DFT results

HSE06@PBE gives Na2Zn2CSe [No. 99] (uniaxial strain ∥ [110]: +3%) a calculated E_g of 1.11 eV.